Calculated properties

HfV3S3Se5 in P3m1, on the lattice of HfSn3S3Se5 by PBEsol+DMFT => largest persistent d-electron local moment in the paramagnet 1.371 Bohr magnetons, largest equal-time local magnetic moment of any d shell 2.107 Bohr magnetons, QP mass enhancement 2.428
tetragonal intermetallic V2Sn in I4/mmm, at a pressure of 3 GPa by PBEsol+DMFT => largest persistent d-electron local moment in the paramagnet 0.196 Bohr magnetons, largest equal-time local magnetic moment of any d shell 1.919 Bohr magnetons, QP mass enhancement 1.334